compound & symmetry & case & method & remark & result \\
\hline
amorphous-phase In2O3 & - & O atom (bonded to 4 In; 3.58 Å from the defect) at interstitial H (charge +1; as a hydroxyl; nearest metals In at 2.9 Å, In at 2.9 Å, In at 2.9 Å, In at 3.1 Å and In at 3.1 Å) & DFT (r2SCAN) & such values missed their lab check; a learned potential made the glass & ¹⁷O quadrupolar coupling constant C_Q -1.98 MHz; quadrupolar asymmetry 0.56 \\
an O vacancy with 2 N in place of 2 O beside it near the interface of amorphous HfO2 on amorphous InGa3Zn2O8 & - & 0.7 Å into the amorphous InGa3Zn2O8 from interface 1 & hybrid DFT (HSE06) & one site in one model; the defect moves or rebonds away from this site; includes a wider rearrangement of the stack; this method missed its lab check & E_t − E_v (+4/+3), a-InGa3Zn2O8 1.80 eV \\
two-atom system of uncharged Pd and Sb in free space & - & lowest-lying state found, unrestricted orbitals & scalar-relativistic r2SCAN & - & number of excess majority-spin electrons at a distance of 1.6 Å 3; number of excess majority-spin electrons at a distance of 1.8 Å 1; number of excess majority-spin electrons at a distance of 2 Å 1; number of excess majority-spin electrons at a distance of 2.2 Å 3; number of excess majority-spin electrons at a distance of 2.4 Å 3 \\
two-atom system of uncharged Sc and Ba in free space & - & energies in the center-of-mass system, collision at zero impact parameter, lowest state found & scalar-relativistic Hartree-Fock & not checked against measurements & minimum internuclear distance at a collision energy of 3 eV 2.355 Å; minimum internuclear distance at a collision energy of 10 eV 1.891 Å; minimum internuclear distance at a collision energy of 30 eV 1.538 Å; minimum internuclear distance at a collision energy of 100 eV 1.174 Å; minimum internuclear distance at a collision energy of 300 eV 0.886 Å; minimum internuclear distance at a collision energy of 1000 eV 0.614 Å \\
Al3Zr & I4/mmm & Zr vacancy, D023 structure & RPBE + dilute-defect thermodynamics & the same calculation in r2SCAN missed its lab check on diffusion in compounds & apparent activation energy of defect formation at 300 °C in the perfectly stoichiometric compound 1.43 eV; E_f^eff (300 °C, 0.2 at.% excess Al) 0.04 eV; E_f^eff (300 °C, 0.2 at.% excess Zr) 2.50 eV \\
P21/c-HfO2 & - & epitaxial constraint: polar phase (001), biaxial strain +1%, orientation chosen by lowest energy for this phase & r2SCAN+rVV10 & not checked against measurements & mean static relative permittivity at constant strain 17.9; out-of-plane static permittivity at fixed strain, long axis along the film normal and twofold axis in plane 14.8; average high-frequency dielectric constant ε_∞ 4.61; smallest principal component of the clamped static dielectric tensor 14.5; middle eigenvalue of the static dielectric tensor at fixed strain 19.3; largest principal static dielectric constant at fixed strain 20.0 \\
CaHfO3 with the perovskite structure & - & (001) layer biaxially strained by -1%, P21/m space group, pseudocubic a axis no longer than b & DFT-LDA & the same calculation in PBEsol on the r2SCAN+rVV10 structure missed its lab check & ion-clamped dielectric constant in the a direction 4.50; b-axis optical permittivity 4.41; ε_∞ (E ∥ c) 4.52 \\
single Nb-for-Zr substitution in a free-standing monolayer of beta-ZrNCl & - & - & hybrid DFT (HSE06) & depends on the cell's size; not checked against measurements & formation energy when neutral (from bcc Nb and hcp Zr) 2.69 eV \\
gas-phase reaction Sb(OtBu)3 + NH3 → Sb(NH2)(OtBu)2 + tBuOH & - & - & PBE0-D3(BJ) & not checked against measurements & reaction enthalpy ΔH_r at T = 298 K 33.4 kJ/mol; entropy of reaction, ΔS_rxn (T = 298 K, P = 1 bar) 41 J/(mol K) \\
amorphous Al2O3 film surface carrying 7.2 fluorine atoms per nm² & - & reaction AlH2* + F* → Al vacancy + AlH2F(g) at a top Al atom (originally bonded to 2 O and 2 F), surface area of 1.11 nm² per cell & rev-vdW-DF2//r2SCAN+rVV10 & not checked against measurements; a state may be metastable; one patch of a glass that a learned potential made; the surface is metastable, as it has a lower form & etch product desorption energy 2.31 eV \\
polar orthorhombic (Pca21) Hf0.5Zr0.5O2 with Al on 6.25% of the cation sites and compensating vacancies on 1.56% of the O sites & - & (111) film at +2% biaxial strain, one quasi-random Hf15Zr15Al2O63 cell, uniform polarization reversal with the polar and spacer layers swapping roles & HSE06 on r2SCAN+rVV10 geometries & not checked against measurements; the saddle didn't fully converge; the band's highest image may be no saddle; may be too low, as this method's own top may lie elsewhere; another path to the same state is lower & transition-state energy for polarization switching, relative to the initial polar state 36.5 meV per formula unit \\
one N atom replacing one O atom in a-InGaZnO4 cooled at a rate of 3 K ps⁻¹ & - & nearest neighbors of the original O atom: Ga (1.85 Å), Zn (1.97 Å), Zn (2.14 Å), In (2.21 Å) & DFT (r2SCAN) & a learned potential made the glass; not checked against measurements, and a related check on crystals missed; a single hole may be bound too weakly; one site in one model & (0/-1) charge transition level below the CBM 0.62 eV; (0/-1) charge transition level above the VBM 0.81 eV \\
the gas-phase dissociation AsHBr2⁺ → AsHBr + Br⁺ & - & - & ωB97M-V//ωB97X-D3(BJ) & not checked against measurements & dissociation energy at 0 K 4.54 eV \\
cyclo-CCCH2CH2CCCH2CH adsorption structure on Ru(0001) & - & - & rev-vdW-DF2 & - & q_Bader(ads) -1.04 e; work function change upon adsorption at one adsorbate per 1.02 nm² -0.92 eV; top harmonic vibrational frequency of the adsorbed species 3013 1/cm \\
CuAu-ordered AlGaAs2 & P-4m2 & Si incorporated on the Al sublattice (SiAl), ordered compound, μ_i set to the pure elements & r2SCAN with HSE06 band edges & not checked against measurements & formation energy ΔE_f with the Fermi level at the center of the bandgap 1.34 eV; ground-state defect charge for E_F − E_V = E_g/2 1 e \\
clean Mo(110) & - & reaction C4H10N* → C4H9N + H* at a full inhibitor layer of butylamine (bound by BuNH2 → C4H10N* + ½ H2; 5.9 per nm²), A = 1.54 nm² per cell & r2SCAN+rVV10 & this method missed its lab check on layers' densities and losses & reaction energy to the adsorbed products -0.30 eV; E_rxn, separated final state 1.94 eV; by-product desorption energy 2.24 eV \\
reaction Mo(Cp)* → Mo(cyclo[CCHCHCHCH])* + H* on Mo/N-terminated β-Mo2N(001) & - & - & rev-vdW-DF2 & this method puts whole depositions too far uphill & reaction energy E_rxn, non-interacting separate adsorbates -0.02 eV \\
zinc blende Al0.75Sc0.25N with Ga on 16.7% of the cation sites & - & stress-free, one quasi-random Al28Sc12Ga8N48 cell & r2SCAN+rVV10 & - & cell volume normalised by the number of cation sites 22.94 Å^3 \\
bare Cu(111) & - & MoCl5 adsorbed on a full inhibitor layer of 3-hexyne (bound by hexyne → C6H9* + ½ H2; 2.7 per nm²), less one molecule per cell,, 1.48 nm² cell & transition-state theory on optB88-vdW//r2SCAN+rVV10 & not checked against measurements; the inhibitors move aside, over an unknown barrier; with estimated vibrations & Arrhenius E_a for molecular desorption at 400 °C 2.66 eV; common logarithm of k_des in s⁻¹ for the molecularly adsorbed species leaving intact at 250 °C -7.9; common logarithm of k_des in s⁻¹ for the molecularly adsorbed species leaving intact at 400 °C -2.2; common logarithm of k_des in s⁻¹ for the molecularly adsorbed species leaving intact at 550 °C 1.4 \\
Ta at the coincidence interface of Ru(0001) with Ta-terminated WC-type TaN(0001) & - & one solute atom per 1.01 nm², matched at 16:13 surface cells, rotated by 13.9°, TaN strained by 2.2% and 2.2% & DFT (PBEsol) & the same calculation in r2SCAN missed its lab check; an idealized interface, with no sites tried inside the TaN; the conductor would break within itself first & Rice-Wang strengthening energy per solute atom (positive = strengthening, negative = embrittling), solute remaining on the Ru surface -0.27 eV \\
the gas-phase dissociative ionization e⁻ + MoF5Cl → MoF4Cl + F⁺ + 2 e⁻ & - & - & B2GP-PLYP-D3(BJ)//ωB97X-D3(BJ) & not checked against measurements & thermodynamic threshold energy at 0 K 20.86 eV \\
the gas-phase dissociation Y(SiH3)Cl2 → YCl2 + SiH3 & - & - & ωB97M-V//ωB97X-D3(BJ) & not checked against measurements & ΔE_diss(0 K) 2.51 eV \\
rutile-type IrO2 & - & structure optimized with r2SCAN & HSE06 + Boltzmann transport with a constant mean free path & the same calculation in r2SCAN missed its lab check & single-band carrier concentration at 295 K from the absolute value of the mean R_H 7.13 ×10²² cm⁻³; 295 K Hall mobility per nm of MFP 0.720 cm²/Vs \\
C & Fd-3m & B on C's site next to Mg on C's site, in its lowest form at each charge & DFT (r2SCAN) & - & relaxation volume for q = -1, E_F at the VBM 11.4 Å^3; relaxation volume for q = -1, E_F at the CBM 10.6 Å^3; linear strain dependence of the formation energy under in-plane biaxial tension on (001), defect charge -1, Fermi level pinned at the valence band edge -575 meV/%; rate of change of the formation energy with uniaxial-stress tensile strain along [110], q = -1, Fermi energy at the valence band edge, lowest value over orientations -329 meV/%; max ∂E_form/∂ε for [110] uniaxial stress, tension positive, maximum taken over orientations, charge state q = -1, ε_F = VBM -238 meV/% \\